Relaxed structures from a DFT study of Ni at the coincidence interface of Ru(0001) with Al-terminated α-Al2O3(0001)

They can include metastable forms and reference structures, such as a clean host or a free molecule. Learned potentials proposed many of the starting structures, and made any amorphous part.

A slab (Al32NiO48Ru83, net moment 1 μB), relaxed in r2SCAN with the first 28 atoms held:
164
Lattice="8.113 4.684 0 -8.113 4.684 0 0 0 35.43" pbc="T T F"
O 1.324 0.843 13.208
O 0.068 3.117 13.208
O 2.665 3.068 13.208
O -2.732 3.185 13.208
O 5.381 3.185 13.208
O -1.392 5.41 13.208
O 6.721 5.41 13.208
O -3.989 5.459 13.208
O 1.324 5.527 13.208
O 4.124 5.459 13.208
O 0.068 7.801 13.208
O 2.665 7.752 13.208
Al -1.352 2.343 13.822
Al -5.409 4.685 13.822
Al 2.704 4.685 13.822
Al -1.352 7.027 13.822
Ru 0.008 1.559 16.278
Ru 2.703 1.57 16.278
Ru -4.049 3.901 16.278
Ru -1.353 3.912 16.278
Ru 1.346 3.899 16.278
Ru 4.064 3.901 16.278
Ru 6.76 3.912 16.278
Ru -2.711 6.241 16.278
Ru 0.008 6.243 16.278
Ru 5.402 6.241 16.278
Ru 2.703 6.254 16.278
Ru 1.346 8.583 16.278
Al 0 0.001 6.501
Al -4.056 2.343 6.501
Al 4.057 2.343 6.501
Al 0 4.685 6.501
O 2.595 1.544 6.692
O 0.039 1.667 6.692
O 1.423 3.818 6.692
O -1.462 3.885 6.692
O 6.651 3.885 6.692
O -4.018 4.009 6.692
O 4.095 4.009 6.692
O -2.633 6.16 6.692
O 2.595 6.228 6.692
O 5.48 6.16 6.692
O 0.039 6.351 6.692
O 1.423 8.502 6.692
Al -1.352 2.343 7.595
Al -5.409 4.685 7.595
Al 2.704 4.685 7.595
Al -1.352 7.027 7.595
Al 1.352 2.343 7.853
Al -2.704 4.685 7.853
Al 5.409 4.685 7.853
Al 1.352 7.027 7.853
O -1.35 0.883 8.86
O -2.617 3.071 8.86
O -0.089 3.074 8.86
O -5.407 3.225 8.86
O 2.706 3.225 8.86
O -6.673 5.413 8.86
O -4.146 5.416 8.86
O 1.44 5.413 8.86
O 3.967 5.416 8.86
O -1.35 5.567 8.86
O -2.617 7.755 8.86
O -0.089 7.758 8.86
Al 0 0.001 9.742
Al -4.056 2.343 9.742
Al 4.057 2.343 9.742
Al 0 4.685 9.742
Al -1.352 2.343 10.195
Al -5.409 4.685 10.195
Al 2.704 4.685 10.195
Al -1.352 7.027 10.195
O 0.01 1.455 11.059
O 2.792 1.625 11.06
O -4.046 3.797 11.059
O 4.067 3.797 11.059
O 1.254 3.949 11.059
O -1.264 3.967 11.059
O 6.849 3.967 11.059
O 0.01 6.139 11.06
O -2.802 6.291 11.059
O 2.792 6.309 11.059
O 5.311 6.291 11.06
O 1.254 8.633 11.059
Al 1.352 2.343 12.045
Al -2.704 4.685 12.045
Al 5.409 4.685 12.045
Al 1.352 7.027 12.045
Al 0 0.001 12.316
Al -4.056 2.343 12.316
Al 4.057 2.343 12.316
Al 0 4.685 12.316
Ru 0.001 0.001 18.332
Ru -4.055 2.342 18.332
Ru -1.352 2.342 18.304
Ru 1.353 2.343 18.331
Ru 4.056 2.342 18.332
Ru -5.409 4.686 18.304
Ru -2.704 4.685 18.336
Ru 0.001 4.686 18.332
Ru 2.705 4.685 18.307
Ru 5.409 4.685 18.331
Ru -1.351 7.027 18.304
Ru 1.353 7.027 18.331
Ru 0 1.562 20.459
Ru 2.702 1.562 20.465
Ru -4.059 3.903 20.461
Ru -1.352 3.903 20.461
Ru 1.35 3.902 20.46
Ru 4.057 3.903 20.461
Ru 6.758 3.904 20.459
Ru -2.705 6.246 20.461
Ru 0 6.247 20.465
Ru 2.703 6.247 20.46
Ru 5.408 6.244 20.465
Ru 1.351 8.586 20.459
Ru 0 0.001 22.606
Ru -4.057 2.342 22.602
Ru -1.35 2.344 22.6
Ru 1.348 2.344 22.604
Ru 4.056 2.342 22.602
Ru -5.41 4.681 22.6
Ru -2.705 4.684 22.598
Ru -0.001 4.684 22.602
Ru 2.703 4.685 22.595
Ru 5.408 4.681 22.604
Ru -1.355 7.029 22.6
Ru 1.354 7.029 22.604
Ru -0.001 1.546 24.728
Ru -2.705 1.562 24.739
Ru 2.703 1.561 24.738
Ru -6.775 3.912 24.728
Ru -4.055 3.902 24.737
Ru -1.353 3.906 24.737
Ru 1.351 3.907 24.737
Ru 4.053 3.902 24.737
Ru 6.773 3.912 24.727
Ru -2.707 6.245 24.737
Ru -0.001 6.245 24.739
Ru 2.706 6.245 24.737
Ni 0.001 0.002 26.841
Ru -4.06 2.346 26.875
Ru -1.35 2.336 26.866
Ru 1.352 2.336 26.868
Ru 4.061 2.346 26.876
Ru -5.415 4.688 26.866
Ru -2.704 4.686 26.876
Ru 0.001 4.68 26.875
Ru 2.705 4.686 26.875
Ru 5.418 4.688 26.868
Ru -1.345 7.034 26.866
Ru 1.347 7.032 26.868
Ru -2.709 1.565 28.902
Ru 0 1.552 28.897
Ru 2.711 1.566 28.902
Ru -6.769 3.91 28.897
Ru -4.073 3.902 28.921
Ru -1.34 3.891 28.92
Ru 1.342 3.891 28.921
Ru 4.076 3.902 28.92
Ru 6.772 3.911 28.897
Ru 0.001 6.241 28.902
Ru -2.697 6.264 28.92
Ru 2.698 6.264 28.921
